When the (0001) MnO8Pt3 surface (space group R-3m, no. 166) (terminated by 4 O, with MnPt3 beneath) is calculated with r²SCAN+rVV10, the moment within spheres of topmost atoms (Mn) is 2.64 μB. When the (001) CuEu surface (space group Pnma, no. 62) (Eu-terminated, with Cu beneath) is calculated with r²SCAN, the moment within spheres of topmost atoms (Eu) is 6.93 μB. When the (100) Ca3Fe2MnO8 surface (space group P21, no. 4) (terminated by 2 O, with O beneath) is calculated with r²SCAN+U, the moment within spheres of topmost atoms (Fe) is 3.55 μB and the moment within spheres of topmost atoms (Mn) is 2.54 μB. When the (100) δ-gadolinium pyrosilicate surface (space group Pnma, no. 62) (Si-terminated, with 2 O beneath) is calculated with r²SCAN, the moment within spheres of topmost atoms (Gd) is 6.85 μB. We ran r²SCAN on the (001) Ge2Sc5Te2 surface (space group Cmce, no. 64) (terminated by half a plane of ScTe2, with Ge beneath) and found that its moment within spheres of topmost atoms (Sc) is 0.42 μB. We ran r²SCAN+U on the (001) As2Co2O8Sr surface (space group P-1, no. 2) (Sr-terminated, with 2 O beneath) and found that its moment within spheres of topmost atoms (Co) is 2.51 μB. We ran r²SCAN+rVV10 on the (111) surface of CrPS4 (space group C2/m) (ending in S over S and Cr) and found that its moment within spheres of topmost atoms (Cr) is 2.73 μB. We ran r²SCAN+rVV10 on the (20-1) surface of Mn2TaSe6 (space group C2/m) (ending in 2 Se over Se) and found that its moment within spheres of topmost atoms (Mn) is 3.46 μB.